First-principles data

NaCuSe (P4/nmm), -2.4% uniaxial strain along [110] / PBEsol (remark: doubtful) / mean lateral strain ε_lat 0.771 %
ordered Mg0.5Zn0.5Si0.5Ge0.5O3 (R3), uniaxial strain ∥ [0001]: -0.5% / PBE / mean lateral strain ε_lat 0.075 %